Within r2SCAN, tetragonal Cu₃SmPb₂Sr₂O₈ (space group P4/mmm) (remark: 4f levels left out) is found to have a theoretical bandgap energy of 0.46 eV.